{"formula": "Zr4BC", "sg": "Imma", "xc": "r2SCAN meta-GGA", "shear modulus [GPa]": 65, "Young's modulus [GPa]": 163}
{"formula": "CaPoO3", "sg": "Pna21", "xc": "r2SCAN meta-GGA", "shear modulus [GPa]": 35, "Young's modulus [GPa]": 89}
{"formula": "HgBeS2", "sg": "I-42d", "xc": "r2SCAN meta-GGA", "shear modulus [GPa]": 35, "Young's modulus [GPa]": 91}
{"formula": "Lu1 P2 Ru2", "sg": "I4/mmm", "xc": "r2SCAN meta-GGA", "shear modulus [GPa]": 109, "Young's modulus [GPa]": 273}
{"formula": "Li4 N6 Si2 Sr3", "sg": "Cm", "xc": "r2SCAN meta-GGA", "shear modulus [GPa]": 41, "Young's modulus [GPa]": 104}
{"formula": "Fe4Ir3Al", "sg": "Pmmm", "xc": "r2SCAN meta-GGA", "shear modulus [GPa]": 119, "Young's modulus [GPa]": 304}
{"formula": "Ag1 Nb3 S6", "sg": "P6₃/mcm", "xc": "r2SCAN meta-GGA", "shear modulus [GPa]": 27, "Young's modulus [GPa]": 72}
{"formula": "Ba1 H3 La1 O1", "sg": "P2₁/m", "xc": "r²SCAN+rVV10", "shear modulus [GPa]": 26, "Young's modulus [GPa]": 67}
{"formula": "Mg2W3O8", "sg": "P63mc", "xc": "r2SCAN meta-GGA", "shear modulus [GPa]": 86, "Young's modulus [GPa]": 223}
{"formula": "As4 O12 Si3", "sg": "I4̄3d", "xc": "r2SCAN meta-GGA", "shear modulus [GPa]": 32, "Young's modulus [GPa]": 67}
{"formula": "As1 Ba1 O7 Re1", "sg": "P2₁", "xc": "r2SCAN meta-GGA", "shear modulus [GPa]": 20, "Young's modulus [GPa]": 48}
{"formula": "Bi5 Pb4 Te5", "sg": "Imm2", "xc": "r²SCAN+rVV10", "shear modulus [GPa]": 15, "Young's modulus [GPa]": 40}
{"formula": "Ti2MoReRh2C3", "sg": "R3m", "xc": "r2SCAN meta-GGA", "shear modulus [GPa]": 147, "Young's modulus [GPa]": 376}
{"formula": "TaBe2", "sg": "Fd-3m", "xc": "r2SCAN meta-GGA", "shear modulus [GPa]": 134, "Young's modulus [GPa]": 319}
{"formula": "In2 S2 Se1", "sg": "P3̄m1", "xc": "r2SCAN meta-GGA", "shear modulus [GPa]": 13, "Young's modulus [GPa]": 32}
{"formula": "H1 N3 Sr3 Ti1", "sg": "Cmcm", "xc": "r²SCAN+rVV10", "shear modulus [GPa]": 29, "Young's modulus [GPa]": 73}
{"formula": "InGeF7", "sg": "P-1", "xc": "r2SCAN meta-GGA", "shear modulus [GPa]": 39, "Young's modulus [GPa]": 94}
{"formula": "Co2 Mn2 Ni1 Rh1 Sn2", "sg": "P4̄m2", "xc": "r2SCAN meta-GGA", "shear modulus [GPa]": 80, "Young's modulus [GPa]": 206}
{"formula": "SrZnGe", "sg": "P63/mmc", "xc": "r2SCAN meta-GGA", "shear modulus [GPa]": 39, "Young's modulus [GPa]": 93}
{"formula": "Ca9 Ge2 S8", "sg": "P2", "xc": "r2SCAN meta-GGA", "shear modulus [GPa]": 29, "Young's modulus [GPa]": 73}
{"formula": "O12 Ta1 W1 Y5", "sg": "P1̄", "xc": "r2SCAN meta-GGA", "shear modulus [GPa]": 76, "Young's modulus [GPa]": 197}
{"formula": "Li2 Se2 Sn2 Te1", "sg": "R3̄m", "xc": "r²SCAN+rVV10", "shear modulus [GPa]": 25, "Young's modulus [GPa]": 63}
{"formula": "AsO", "sg": "P21/c", "xc": "r²SCAN+rVV10", "shear modulus [GPa]": 22, "Young's modulus [GPa]": 53}
{"formula": "LiTiTa3N5", "sg": "Pmm2", "xc": "r2SCAN meta-GGA", "shear modulus [GPa]": 198, "Young's modulus [GPa]": 482}
{"formula": "F1 Ni2 O11 Re2 Ru1 Ta1", "sg": "Amm2", "xc": "r2SCAN meta-GGA", "shear modulus [GPa]": 96, "Young's modulus [GPa]": 250}
{"formula": "MgCdZn2Te4", "sg": "I-42m", "xc": "r²SCAN+rVV10", "shear modulus [GPa]": 18, "Young's modulus [GPa]": 47}
{"formula": "Cs1 Sc2 Te2 Zr1", "sg": "P4/mmm", "xc": "r2SCAN meta-GGA", "shear modulus [GPa]": 29, "Young's modulus [GPa]": 72}
{"formula": "Ru1 S3 Sr1 Th3", "sg": "Pm3̄m", "xc": "r²SCAN+rVV10", "shear modulus [GPa]": 44, "Young's modulus [GPa]": 114}
{"formula": "Sc4Ir7As6", "sg": "Im-3m", "xc": "r2SCAN meta-GGA", "shear modulus [GPa]": 66, "Young's modulus [GPa]": 178}
{"formula": "Se9 Sn5", "sg": "R3̄m", "xc": "r²SCAN+rVV10", "shear modulus [GPa]": 19, "Young's modulus [GPa]": 48}
{"formula": "Co3 Ni2 Pt1", "sg": "C2", "xc": "r2SCAN meta-GGA", "shear modulus [GPa]": 81, "Young's modulus [GPa]": 217}
{"formula": "Mg4Co2Rh5As3P3", "sg": "P4/mmm", "xc": "r2SCAN meta-GGA", "shear modulus [GPa]": 78, "Young's modulus [GPa]": 199}